DFT results

We ran TPSS on Ag3Pt (No. 221) and found that its atomic volume is 16.5 Å3/atom.
We ran HSE06 on Lu2Pb2O7 (Fd-3m) (on the lattice of Lu2Ru2O7) and found that its calculated electronic band gap is 2.97 eV.
When CoGaGe (P4/nmm) (+2.4% biaxial strain in the (001) plane, other dimensions held) is calculated with rMS-RPBEl, the net magnetization is 0.21 μ_B/atom.
When AuCuNi2Se8 (No. 12) (at the lattice parameters of Ni2CuAuTe8) is calculated with rev-vdW-DF2, the DOS near EF (about ±0.4 eV) is 0.541 states/eV per atom.